First-principles data

Compound, Space group, Method, Result
Sr2Ag4AlSn3, P-4m2, r²SCAN, nearest neighbours (Ag–Sn) 2.73 Å; nearest neighbours (Ag–Al) 2.75 Å; nearest neighbours (Sr–Sn) 3.48 Å
CoPtSbO6, P4_2nm, r²SCAN+U, nearest neighbours (Co–O) 1.98 Å; nearest neighbours (Pt–O) 1.99 Å; nearest neighbours (Sb–O) 1.99 Å